Computed values

AM05 predicts that a vanadium-for-Ti substitution in rutile (titanium(IV) oxide) (1 in 8) (remark: doubtful: it includes the strain energy of another functional's geometry) has a substitution energy E_sub of 2.35 eV.

PET-OMat-S (machine-learned potential) predicts that the Pb_Ga defect (site 3 of 3) in Ga3Mg2O8Sc (Cm, No. 8) (1 in 6) has a substitution energy E_sub of 4.30 eV.

PET-OMat-S (machine-learned potential) gives the Ga_Ge defect in Ge3N8Si3 (R-3m, No. 166) (1 in 6) a substitution energy E_sub of 0.86 eV.

PET-MAD-S 1.6 (machine-learned potential) gives the Bi_Mo defect in MoSe2TaTe2 (P3m1, No. 156) (1 in 4) (remark: doubtful: it includes the strain energy of another functional's geometry) a substitution energy E_sub of 3.22 eV.